First-principles data

HSE06-D3(BJ)//r2SCAN+rVV10 with a CCSD(T) cluster correction run on H-terminated Si(110) except at the reaction site, reaction Ge2H6(g) → Ge2H5* + H* (dissociative adsorption) at two bonded surface atoms (bare Si and bare Si), in-plane supercell area 1.25 nm² (remark: r2SCAN+rVV10 missed its lab check on barriers; other bonds change too; the product isn't quite the equation's) finished: activation energy of the reverse reaction = 1.45 eV
HSE06-D3(BJ)//r2SCAN+rVV10 run on α-cristobalite SiO2(101) terminated by 4.9 non-geminal single silanol groups per nm², reaction O-SiMe3* + SiH2Cl2 → O-SiH2Cl* + SiMe3Cl (inhibitor's displacement; following O-H* + SiMe3(NMe2) → O-SiMe3* + HNMe2; the grafted Si is bonded to one O of the surface), in-plane supercell area 1.63 nm² (remark: not checked against measurements; other bonds change too) finished: reverse activation energy from the adsorbed products = 2.10 eV
RPBE run on Si_2O≡Si dangling bond near the Si(001)/SiO2 interface, 1.2 Å into the Si from interface 1, total charge 0, reaction: Si• + H2O → Si-OH + H (remark: one path at one site in one model; the released atom ends up bonded, not free; an end point may not be fully relaxed; more than one step, with one saddle converged; not checked against measurements) finished: reverse reaction barrier = 1.18 eV